When gaseous Co(acac)(C4H6)⁻ (quartet, anion of: (acetylacetonato)(butadiene)cobalt) is calculated with ωB97M-V//ωB97X-D3(BJ) (remark: a ground state's spin is unsure), the ΔEel(quartet → doublet) is 0.10 eV.